Compound  Space group  System  Functional  Remark  N(E) within ~0.4 eV of EF [states/eV per atom]
cubic SnP  -  neutral point defect P_Sn, 32-atom supercell  revPBE  -  0.334
NbCrAlC  P63mc  Cl substituting for C, 1 in 8  GGA-PBE  -  0.599
Ag12Sn3Sb  Pmm2  -  AM05  -  0.259
MoPt2Si3  Pmc2_1  neutral point defect Si_i, 24-atom supercell  GGA-PBEsol  -  0.349
ordered Ba0.1Sr0.1Ca0.8  P4/m  -  PBE+D3(BJ)  -  1.167
Ru4PdNi3Si4  Pm  neutral point defect V_Ru (site 1 of 4), 24-atom supercell  r²SCAN  -  0.653
AgAl6  C2/m  -  GGA-PBEsol  doubtful  0.370
KBa2Nb3O9  P-3m1  neutral Nb vacancy (site 1 of 2), 30-atom cell  GGA-PBEsol  doubtful  0.209